B82 Ni2In by PBEsol+SOC => DOS within ~0.2 eV of EF 0.693 states/eV per atom
TiNiSi3 in Cmmm by DFT-PBEsol => DOS within ~0.2 eV of EF 0.282 states/eV per atom, G_VRH 80.67 GPa, VRH Young's modulus 205.6 GPa, ν_VRH 0.275, longitudinal sound velocity vl (polycrystalline) 7.572 km/s, S-wave velocity of the polycrystalline material 4.221 km/s